Calculations on the Mo-S complex formed by replacing two Cu atoms with one Mo and one S in Cu (copper) (Fm-3m) (separated by 4.53 Å, their lattice sites by 4.37 Å, 2 host atoms adjacent to both, 108-site supercell) with RPBE on rescaled r2SCAN geometries (remark: the same calculation in r2SCAN missed its lab check on indium's pairs in Cu and Ag; the interaction reaches far, so further shells and periodic images may matter) yield an E_bind (> 0 attractive, < 0 repulsive) of 0.103 eV. Calculations on the gas-phase reaction [GaCl2(NEtMe)]2 → 2 GaCl2(NEtMe) with r2SCAN-D4//PBE0-D3(BJ) (remark: not checked against measurements) yield a ΔH_diss at 298 K of 237.0 kJ/mol. Calculations on an O atom (bonded to 1 In, 1 Ga and 2 Zn; 3.64 Å from the defect) at an O vacancy holding two H (charge 0; as two H on metals; the missing O was bonded to 2 In, 1 Ga and 1 Zn; nearest metals Zn at 2.0 Å, Ga at 2.4 Å, In at 2.5 Å, In at 2.5 Å and Ga at 3.3 Å) in amorphous InGaZnO4 of low density (4.75 g/cm³) with r2SCAN meta-GGA (remark: such values missed their lab check; a learned potential made the glass) yield a C_Q (e²qQ/h) of ¹⁷O of -2.94 MHz and a quadrupole asymmetry parameter η of 0.30. Calculations on diamond-structure Ge (Fd-3m) in which Si replaces 1.85% of the atoms (N_Si = 8.1×10²⁰ cm⁻³) (periodically repeated neutral dopants, lattice constants fixed at the undoped r2SCAN values, no SOC, L-point conduction band edge) with r2SCAN meta-GGA (remark: the same calculation in HSE06 missed its lab check; the band edge that is followed isn't the host's outermost in this method) yield a calculated doping-induced change in the separation of the host-like conduction and valence band edges of 0.016 eV. Calculations on the gas-phase reaction ZnMe(OiPr) → ZnMe(OH) + propene with transition-state theory on ωB97M-V//PBE0-D3(BJ) (remark: not checked against measurements) yield a log10 k_uni (s⁻¹) in the high-pressure limit at 200 °C of -14.4, a log10 k_uni (s⁻¹) in the high-pressure limit at 300 °C of -9.4 and a log10 k_uni (s⁻¹) in the high-pressure limit at 400 °C of -5.9. With optB88-vdW//rev-vdW-DF2, we obtain for the decomposition of surface-bound CH4 to surface-bound CH3 and H on Mo(321) with 5.4 coadsorbed C atoms per nm² (slab area 1.11 × 10⁻¹⁴ cm² per cell) (remark: not checked against measurements; the surface itself rearranges; the layer rearranges into a lower form than its reference; the layer has a lower arrangement that the search missed) a ΔE_rxn (species adsorbed separately) of -1.13 eV. Calculations on the reaction MoCl5 → MoCl4* + Cl* at a full inhibitor layer of bis(dimethylamino)dimethylsilane (bound by SiMe2(NMe2)2 + H* → SiC4H12N* + C2H7N; 1.7 per nm²) on a-HfO2 (6.7 OH/nm²) (1.19 nm² of surface per supercell) with HSE06-D3(BJ)//r2SCAN+rVV10 (remark: not checked against measurements; a surface atom is drawn up, over an unknown barrier; one patch of a glass that a learned potential made) yield an adsorbed-product state energy with respect to the isolated reactants of -2.62 eV. With transition-state theory on HSE06-D3(BJ)//r2SCAN+rVV10, we obtain for the reaction [C5H7O2]* + Hf(NMe2)4 → NMe2* + [C5H7O2]Hf(NMe2)3* (Hf(NMe2)4 = tetrakis(dimethylamido)hafnium) at a full inhibitor layer of acetylacetone (enol) (bound by Hacac + OH* → C5H7O2* + H2O; 3.6 per nm²) on amorphous Al2O3 with 7.2 OH per nm² (1.11 nm² cell, gas at 10 Pa) (remark: not checked against measurements; a higher saddle may lie on the way; from a constrained structure, not a true saddle; one patch of a glass that a learned potential made; the product can fall back, so it assumes a further step that takes 1 s; the slab has a lower form; with estimated vibrations) a log10 of the net rate per site in s⁻¹ at 150 °C, ignoring competing reactions of -21.7, a log10 of the net rate per site in s⁻¹ at 250 °C, ignoring competing reactions of -21.1 and a log10 of the net rate per site in s⁻¹ at 350 °C, ignoring competing reactions of -20.7. Calculations on wurtzite Al0.67Sc0.33N doped with 12.5% La on the cation sites (zero stress, one Al26Sc16La6N48 special quasirandom structure (SQS)) with HSE06 hybrid DFT (remark: not checked against measurements) yield a lattice parameter a of 3.375 Å and a c-axis lattice parameter of 5.137 Å. Calculations on gaseous WCpH2 (name: (cyclopentadienyl)dihydridotungsten) with ωB97M-V//ωB97X-D3(BJ) (remark: a ground state's spin is unsure) yield an E(cation, optimized) − E(cation, neutral geometry) of -0.69 eV and a negative-ion energy change on relaxing from the neutral's geometry of -0.06 eV. With CCSD(T)//PBE0-D3(BJ), we obtain for the gas-phase reaction Zn(OEt)2 + NH3 → Zn(NH2)(OEt) + EtOH (remark: not checked against measurements) an enthalpy of reaction at 298 K of 17.9 kJ/mol. Calculations on thermal ALD of IrSi on Si-terminated IrSi(011) (axes b < a < c) from IrH(PF3)4, then SiH3CH3 (doses: 10 Pa for 2 s then 100 Pa for 10 s, with 5 s purges) with a mean-field microkinetic model on RPBE//rev-vdW-DF2 (worse than guessing on published processes) (remark: this model missed its lab check; growth from the precursor alone may be false; no growth of IrSi, with solid C favoured; that may be false, as this functional puts deposition too far uphill; not yet steady) yield a net areal density of Ir atoms added per cycle at 100 °C of 0.00 atoms/nm², a net areal density of Si atoms added per cycle at 100 °C of 0.011 atoms/nm², a net areal density of Ir atoms added per cycle at 200 °C of 0.00 atoms/nm², a net areal density of Si atoms added per cycle at 200 °C of 0.00 atoms/nm², a net areal density of Ir atoms added per cycle at 300 °C of 0.00 atoms/nm² and a net areal density of Si atoms added per cycle at 300 °C of 0.00 atoms/nm². With HSE06 hybrid DFT, we obtain for a B_Ga center in wurtzite gallium nitride (total magnetization (μB): 1 for q = +1, 0 for q = 0) (remark: from an extrapolated curve; such values missed their lab check) a ΔE_rel at q = +1, initial geometry q = 0 of 1.35 eV and a HR factor, q = +1, starting at the q = 0 geometry of 35. Calculations on a vacancy of La in hexagonal La2O3 (P-3m1) (charge -3, atom: O with 3 La at 2.29 to 2.32 Å, 2.5 Å from the defect) with PBEsol ΔSCF on r2SCAN geometries (remark: such values missed their lab check) yield an O 1s XPS chemical shift vs. the equivalent site in the defect-free crystal of -0.72 eV and an O 1s XPS chemical shift vs. the mean of all oxygen sites in the defect-free crystal of -0.59 eV. With HSE06 hybrid DFT, we obtain for the (Va_C–Cl_C) defect complex in 4H-silicon carbide (4H polytype, charge +2, spin 1/2, on the quasi-cubic site of C and the quasi-cubic site of C, about C1 symmetry, nucleus: Cl with 3 Si at 2.23 to 2.29 Å, part of the defect, 3.59 Å from the atom with the most spin) (remark: the isotropic part lacks core polarization; in a test radical the isotropic part was over 25% off the all-electron value) a ³⁵Cl A-tensor eigenvalue with the smallest absolute value of -7.20 MHz, a principal component of A(³⁵Cl) with the second-largest magnitude of -7.43 MHz and a largest-magnitude principal value of the ³⁵Cl hyperfine tensor of -8.72 MHz. Calculations on an adatom of Li on free-standing monolayer 2H-MoTe2 with r2SCAN+rVV10 (remark: such values missed their lab check) yield a donor level (0/+) above E_v of 0.84 eV, a donor level (0/+) below E_c of 0.33 eV and an ε(+1/0) − E_vac of -4.24 eV. Calculations on an interstitial N atom at the Ti(0001)/CoSi2(111) coincidence interface with Si termination on the CoSi2 side (1 solute per 0.86 nm², 7:12 surface unit cell match, twist angle 10.9°, Ti strain -2.2% and -2.2%) with DFT (PBEsol) (remark: not checked against measurements; an idealized interface, with no sites tried inside the Ti; the partner has distorted; the interface was relaxed in a higher electronic state) yield a ground-state-site segregation energy from an interstitial site in bulk CoSi2 (negative if energetically favourable) of -5.58 eV. With r2SCAN+rVV10, we obtain for the 8-formula-unit perovskite CaTiO3 cell containing 2 Y in place of Ca and 1 vacant Ca site (lowest-energy configuration found, zero stress, space group Pm) (remark: not checked against measurements) an effective co-ordination number of calcium of 7.5, a largest deviation of Ca from its ideal lattice site of 0.32 Å, an average Ti–ligand bond length of 1.945 Å, a shortest Ti–ligand distance of 1.822 Å, an effective co-ordination number of titanium of 5.8 and a largest deviation of Ti from its ideal lattice site of 0.17 Å. With r2SCAN+rVV10 with HSE06 band edges + a hydrogenic model with r2SCAN's band mass, we obtain for a Mg_In center in ZB indium arsenide (remark: spin-orbit coupling matters here, and is left out; this method missed its lab check) an acceptor level (-/0) above E_v of 0.02 eV and an acceptor level (-/0) below E_c of 0.40 eV. With transition-state theory on rev-vdW-DF2//r2SCAN+rVV10, we obtain for the reaction O-H* + MoO2Cl2 → O-MoO2Cl* + HCl at a full inhibitor layer of (dimethylamino)trimethylsilane (bound by SiMe3(NMe2) + H* → SiC3H9* + C2H7N; 2.0 per nm²), less one molecule per cell, on β-Si3N4(0001) with 6.0 OH and 6.0 NH per nm² (1.50 nm² cell, gas at 10 Pa) (remark: not checked against measurements; the slab has a lower form; with estimated vibrations) a log10 of the net rate per site in s⁻¹ at 250 °C, ignoring competing reactions of -1.0, a log10 of the net rate per site in s⁻¹ at 400 °C, ignoring competing reactions of -0.8 and a log10 of the net rate per site in s⁻¹ at 550 °C, ignoring competing reactions of -0.6. Calculations on a slab model of the tetragonal Hf0.5Zr0.5O2 (100) surface (P42/nmc, free-standing, 8 cation layers) (3 O replaced (2 F for each) per 37 Å² surface cell per side, layer-by-layer Hf/Zr ordering, indices of the 3.6 × 3.6 × 5.2 Å bulk cell) with PBEsol on r2SCAN+rVV10 geometries (remark: not checked against measurements; it may have no barrier to the lower form; rough, as the bare film leaves this phase; only metastable) yield a substitution energy per O replaced with 2 F, relative to the clean slab, with HF as reactant and H2O as by-product (negative if exothermic) of -1.497 eV. With r2SCAN meta-GGA, we obtain for a Ga atom (with a share of the trapped electrons; neighbours O at 1.88, 1.88 and 1.94 Å; nearest metal Ga at 2.58 Å; 1.59 Å from the defect) at an O vacancy (charge 0; the missing O was bonded to 1 In and 2 Ga; nearest metals Ga at 1.5 Å, Ga at 1.6 Å, In at 2.3 Å, In at 3.5 Å and Ga at 3.6 Å) in amorphous In-Ga oxide (In:Ga = 1:1) (remark: such values missed their lab check; a learned potential made the glass; includes a lasting rearrangement of the glass) a gallium-71 quadrupolar coupling C_Q of 22.3 MHz and a quadrupole asymmetry parameter η of 0.41. With DFT-LDA, we obtain for a (110)-oriented TiO2/SnO2 superlattice in the rutile structure (3 and 1 cation planes in turn, stress-free, space group P1, the ideal rutile cell's axes a ≤ b) (remark: not checked against measurements; the rutile cell can't hold a distortion that may lower it; the cell is polar, so this may be a frozen ferroelectric's response; undoped rutile TiO2 comes out much too soft) a polarization estimated from nominal ionic charges of 5.7 μC/cm². Calculations on surface-bound Rh(CH3CH(CH2)CH3)Cl2 on RhAl(110) with mixed aluminum–rhodium termination with r2SCAN+rVV10//rev-vdW-DF2 (remark: the same calculation in rev-vdW-DF2 missed its lab check) yield a formation energy w.r.t. Rh(s) + CH4(g) + HCl(g) + H2(g) of 0.84 eV.